amorphous (HfO₂)₀.₇₉₅(Ta₂O₅)₀.₁₇₅(Al₂O₃)₀.₀₃
functional: r2SCAN with HSE06's shift
remark: a learned potential made the glass
theoretical Tauc-plot optical bandgap: 4.94 eV
refractive index at 633 nm: 2.100

amorphous Ge₂₂P₁₅Se₃₂S₃₁ (at.%)
functional: r2SCAN with HSE06's shift
remark: a learned potential made the glass; this method failed a lab check: Tauc gap, between like materials
theoretical Tauc-plot optical bandgap: 1.87 eV

amorphous (GeO₂)₀.₆₆(ZrO₂)₀.₂₁₆(HfO₂)₀.₀₉₃(Bi₂O₃)₀.₀₃₁
functional: r2SCAN with HSE06's shift
remark: a learned potential made the glass
theoretical Tauc-plot optical bandgap: 4.87 eV
refractive index at 633 nm: 1.857

amorphous SiO₀.₁₈₁N₁.₂₁₃
functional: r2SCAN with HSE06's shift
remark: a learned potential made the glass
theoretical Tauc-plot optical bandgap: 4.73 eV
refractive index at 633 nm: 1.977

amorphous (Ta₂O₅)₀.₅₂₇(SiO₂)₀.₃₂₁(PbO)₀.₁₅₃
functional: r2SCAN with HSE06's shift
remark: a learned potential made the glass
theoretical Tauc-plot optical bandgap: 4.66 eV
refractive index at 633 nm: 1.984

amorphous Ge₁₆As₁₅Sb₁₈Te₅₁ (at.%)
functional: r2SCAN with HSE06's shift
remark: a learned potential made the glass; this method failed a lab check: Tauc gap, between like materials
theoretical Tauc-plot optical bandgap: 0.656 eV

amorphous Hf₀.₇₅Al₀.₂₅O₁.₅₈₂N₀.₁₉₅
functional: r2SCAN with HSE06's shift
remark: a learned potential made the glass
theoretical Tauc-plot optical bandgap: 4.56 eV
refractive index at 633 nm: 2.090

amorphous Ge₂₃S₇₇ (at.%)
functional: r2SCAN with HSE06's shift
remark: a learned potential made the glass; this method failed a lab check: Tauc gap, between like materials
theoretical Tauc-plot optical bandgap: 2.54 eV

amorphous Ta59Al28Ge13 oxide
functional: r2SCAN with HSE06's shift
remark: a learned potential made the glass
theoretical Tauc-plot optical bandgap: 4.97 eV
refractive index at 633 nm: 1.917

amorphous (SiO₂)₀.₈₅₁(Na₂O)₀.₁₄₉
functional: r2SCAN with HSE06's shift
remark: a learned potential made the glass
theoretical Tauc-plot optical bandgap: 6.30 eV
refractive index at 633 nm: 1.482

amorphous (ZrO₂)₀.₇₂₆(Al₂O₃)₀.₂₇₄
functional: r2SCAN with HSE06's shift
remark: a learned potential made the glass
theoretical Tauc-plot optical bandgap: 5.37 eV
refractive index at 633 nm: 2.006

amorphous Si78P12Al10 oxide
functional: r2SCAN with HSE06's shift
remark: a learned potential made the glass
theoretical Tauc-plot optical bandgap: 7.48 eV
refractive index at 633 nm: 1.470

amorphous Ge₅₀Te₃₃Se₁₇ (at.%)
functional: r2SCAN with HSE06's shift
remark: a learned potential made the glass; this method failed a lab check: Tauc gap, between like materials
theoretical Tauc-plot optical bandgap: 0.448 eV

amorphous (La₂O₃)₀.₅₂₇(HfO₂)₀.₃₉₇(ZrO₂)₀.₀₇₆
functional: r2SCAN with HSE06's shift
remark: a learned potential made the glass
theoretical Tauc-plot optical bandgap: 5.30 eV
refractive index at 633 nm: 2.063

amorphous Al74Si13Ti13 oxide
functional: r2SCAN with HSE06's shift
remark: a learned potential made the glass
theoretical Tauc-plot optical bandgap: 4.49 eV
refractive index at 633 nm: 1.731

amorphous (Al₂O₃)₀.₆₆₁(Ta₂O₅)₀.₁₂₅(TiO₂)₀.₂₁₄
functional: r2SCAN with HSE06's shift
remark: a learned potential made the glass
theoretical Tauc-plot optical bandgap: 4.55 eV
refractive index at 633 nm: 1.834